Calculated properties

HP1-silicon disulfide (space group P2<sub>1</sub>/c) (+2.4% shear strain between [010] and [100]) was studied in N12-SX, where its computed E<sub>g</sub> equals 4.35 eV.
Hf3Zr3GaBi2 (space group P-62m) was studied in MACE-MPA-0 (machine-learned potential), where its Voigt–Reuss–Hill shear modulus equals 53.44 GPa, its isotropic Young's modulus in the Voigt–Reuss–Hill (VRH) scheme equals 136.9 GPa, its elastic constant C<sub>11</sub> equals 174.2 GPa, its elastic constant C<sub>12</sub> equals 82.59 GPa, its elastic constant C<sub>13</sub> equals 73.87 GPa and its elastic constant C<sub>33</sub> equals 136.1 GPa.
Within r2SCAN, TiMoGe (space group Pnma) (at 5 GPa) is found to have a longest Ti–neighbour distance in the first coordination sphere of 3.026 Å and a relative volume change of -2.550 %.
Ti<sub>4</sub>Te<sub>5</sub>S<sub>3</sub> (space group Cm) was studied in r2SCAN+rVV10 (remark: doubtful: it includes the strain energy of another functional's geometry), where its formation energy equals -1.10 eV per atom.
Ti<sub>3</sub>W<sub>2</sub>Rh (space group P4/mmm) was studied in r2SCAN, where its DOS near E<sub>F</sub> (about ±0.4 eV) equals 0.939 states/eV per atom.
Within HSE06+D3(BJ), TiAs<sub>4</sub> (space group Cmmm) is found to have a computed E<sub>g</sub> of 0.00 eV.
Nb<sub>3</sub>Co<sub>2</sub>NiSi<sub>3</sub> (space group P3m1) was studied in PBEsol, where its atomic volume equals 14.9 Å3/atom.
Ni<sub>2</sub>Se<sub>3</sub>S (space group C2/m) (+1.5% biaxial strain in the (010) plane, other dimensions held) was studied in rev-vdW-DF2, where its DOS near E<sub>F</sub> (about ±0.4 eV) equals 0.506 states/eV per atom, its E(ε) − E(0) equals 3.410 meV/atom and its average in-plane normal stress (+ tensile, − compressive) equals 2.182 GPa.